Compound & Symmetry & Theory & Direction-averaged hole mass m$_h$ (harmonic mean) [m_0] & Modulus of rigidity (Hill average) [GPa] & Young's modulus (Voigt–Reuss–Hill average) [GPa] & ω$_{max}$(Γ) of the simulation cell [cm^-1] & Mixing energy relative to Ag$_2$HgBr$_4$ and Ag$_2$CdBr$_4$ in the I$\bar{4}$2m structure [meV per atom] & VRH Poisson's ratio \\
\hline
silver cadmium mercury bromide (Ag$_4$CdHgBr$_8$) & Amm2 & GFN1-xTB (tight binding) & 2.033 & 3.13 & 8.40 & 186.7 & -22.95 & 0.341 \\